First-principles data

HSE gives a fluorine–germanium defect pair (F$_{i}$–Ge$_{In}$) in cubic In$_{2}$O$_{3}$ (charge +1, spin 1/2, on the In site with 6 O at a mean 2.18 Å, about C1 symmetry, nucleus: O with 1 Ge at 1.89 Å and 2 In at 2.29 to 2.37 Å, with the most spin) (remark: a lower, rearranged state exists) an atomic p spin population ρ$_{p}$ (PAW sphere) of 0.671 electrons.

r2SCAN+rVV10 gives wurtzite GaN alloyed with Y at 4.17% of the cation sites (zero external stress, single Ga$_{46}$Y$_{2}$N$_{48}$ SQS cell, lowest-lying free (unconstrained) switching path found, 48-f.u. cell) a cell volume per cation at the saddle point of 23.70 Å^3, a transition-state c/a ratio of 1.653 and a computed electronic band gap (at the transition state) of 2.16 eV.